Simulation summary

Lu3YB4O12 (R3m)
functional: DFT (r2SCAN)
calculated band gap: 4.39 eV